DFT results

C12H12S4 [P2_1/c, monoclinic], at 4 GPa / TASK / me* 4.79 m_0
B2 NiMn [Pm-3m], +2% uniaxial strain along [001], other dimensions held / DFT-PBEsol / total magnetic moment per atom 2.16 μB/atom
C10H4N4S4 [P2_1/c, monoclinic], at 4 GPa / r2SCAN+rVV10 / me* 2.18 m_0
CuNiO2 [R-3m, rhombohedral], on the lattice of CuFeO2 / MS0 (remark: doubtful: a control may not isolate what it is meant to, or may not be quite as described) / density of electronic states g(E) within roughly 0.2 eV on either side of the Fermi level 0.417 states/eV per atom / mean carrier speed at the Fermi energy 2.770 10⁵ m/s / spin polarization P close to the Fermi level 100 % / largest local magnetic moment (spin contribution) 1.136 μB
Fe2Ni3Cu [P4/mmm] / DFT-PBEsol / volume per atom 10.8 Å³ per atom
Ti2W5 [Fmmm], -2.25% biaxial strain in the (001) plane / DFT-PBEsol / volume per atom 15.3 Å³ per atom
C5H2BrI2N [P2_1/c, monoclinic] / DD-PBE0+SOC / calculated band-gap energy 4.45 eV
TiAg5 [P4/mmm, tetragonal] / MACE-MPA-0 (machine-learned potential) / c44 42.71 GPa / Poisson's ratio (Hill) 0.365 / longitudinal acoustic velocity (polycrystalline average) 3.642 km s⁻¹ / speed of sound (shear waves, polycrystal) 1.679 km s⁻¹ / Debye characteristic temperature from elastic data 215.6 K
Ca2Au3As4 [P4mm, tetragonal] / hybrid DFT (HSE06) / density of electronic states g(E) within roughly 0.2 eV on either side of the Fermi level 0.299 states/eV per atom
TiAg2Al [P4/mmm, tetragonal] / hybrid DFT (HSE06) (remark: without LO-TO splitting) / highest phonon wavenumber at q = 0 (without LO–TO splitting) 233 cm⁻¹
ordered Ta2.5Nb2.5Mn [Pmm2, orthorhombic], Pmm2 order with 41% unlike pairs / OFR2 (remark: doubtful: it includes the strain energy of another functional's geometry) / heat of formation -0.01 eV/atom
Cu2GeSSe2 [Cmc2_1, orthorhombic], +2.25% shear strain between [100] and [010] / AM05 / calculated band-gap energy 0.21 eV
V2Fe [P-3m1, trigonal] / DFT-PBEsol / volume per atom 11.7 Å³ per atom
In3B2As5 [Imm2, orthorhombic], +1.5% biaxial strain in the (100) plane / hybrid DFT (HSE06) / calculated band-gap energy 0.33 eV
Hg2Zn5S7 [I-4m2], -3% biaxial strain in the (001) plane / DD-PBE0 / calculated band-gap energy 1.70 eV
ordered Sn0.5Ge0.25Si0.25 [P-6m2, hexagonal] / mBEEF (remark: doubtful: it includes the strain energy of another functional's geometry) / heat of formation 0.11 eV/atom